Computed values

compound & symmetry & method & result \\
\hline
Co6C9H14Se6 & Cm, #8 & r²SCAN & calculated minimum vertical gap between the valence and conduction bands 0.38 eV; calculated band gap with SOC 0.29 eV \\
La-Ni-Al compound LaNiAl3 & I4mm, #107 & r²SCAN & elastic shear modulus 52 GPa; elastic modulus (E) 130 GPa \\